Simulation summary

According to DFT (PBEsol), In at the Ge position (site 1 of 2) in ordered Sn0.25Ge0.75Se2 in P-4, no. 81 (1/6 substitution) has a substitution energy of 0.3 eV.
According to SCAN, Bi at the Si position (site 2 of 2) in alpha-Si3N4 (1/12 substitution) (remark: doubtful: it includes the strain energy of another functional's geometry) has a substitution energy of 8.8 eV.
According to DFT (PBEsol), Cd at the Ga position (site 1 of 6) in ordered GaP0.5As0.5 in P3m1, no. 156 (1/18 substitution) has a substitution energy of 1.2 eV.
At the DFT (PBE) level, Se at the Sb position in In3As2Sb in I-4m2, no. 119 (1/5 substitution) (remark: doubtful: it includes the strain energy of another functional's geometry) shows a substitution energy of -0.8 eV.
At the DFT (r2SCAN) level, Ge substituting for P in Al2NP in P3m1 (1 in 9) shows a substitution energy of 2.5 eV.
At the DFT (LDA) level, Ge at the Sb position in ordered Ga0.5Al0.5As0.5Sb0.5 in P3m1, no. 156 (-2% biaxial strain in the (0001) plane (indexed on the ordered cell), 1 in 9) (remark: doubtful) shows a substitution energy of -0.1 eV.
At the DFT (LDA) level, Zr at the Ta position in MoWTa in I4mm, no. 107 (1/9 substitution) (remark: doubtful: it includes the strain energy of another functional's geometry) shows a substitution energy of 0.5 eV.
At the SevenNet-0 (machine-learned potential) level, P at the O position (site 3 of 4) in ZnSiO3 in Imm2, no. 44 (1/30 substitution) shows a substitution energy of 4.7 eV.
According to DFT (PBEsol), In at the Zn position in ZnMgSiO4 in I212121, no. 24 (1/4 substitution) has a substitution energy of 1.7 eV.
According to MS2, Se at the P position (next to 3 Al and 1 In) in AlIn2P2As in P3m1, no. 156 (1/8 substitution) (remark: doubtful: it includes the strain energy of another functional's geometry) has a substitution energy of 0.6 eV.
At the PBE+D3(BJ) level, I substituting for Te in W3MoSe6Te2 in Pmm2 (1 in 4) shows a substitution energy of 0.7 eV.
At the DFT (PBE) level, Ga at the Si position (site 3 of 3) in TaSiC2 in P3m1, no. 156 (1/9 substitution) shows a substitution energy of 0.9 eV.